First-principles data

## CaY2Ni9 [R3m]
r²SCAN results
Y 4d orbital occupancy per atom: 2.3
centroid of the occupied Y 4d PDOS (E$_F$ = 0): -2.66 eV
Ni 3d orbital occupancy per atom: 8.9
centroid of the occupied Ni 3d PDOS (E$_F$ = 0): -1.93 eV

## Ba$_3$Lu$_4$O$_9$ [R3, No. 146]
r²SCAN results
Ba 5p orbital occupancy per atom: 5.9
DOS-weighted average of E − E$_{VBM}$ over occupied Ba 5p states: -11.19 eV
Lu 5d orbital occupancy per atom: 1.3
DOS-weighted average of E − E$_{VBM}$ over occupied Lu 5d states: -2.32 eV
Lu 4f orbital occupancy per atom: 14
DOS-weighted average of E − E$_{VBM}$ over occupied Lu 4f states: -1.56 eV